Calculated properties

When orthorhombic aluminum niobate (space group Pbcn) is calculated with r2SCAN+D3(BJ)-ATM (remark: doubtful), the CBM effective mass is 1.04 m₀. When D022 niobium trialuminide (+0.75% (001) biaxial strain) is calculated with MS2, the cell volume per atom is 16.0 Å³/atom.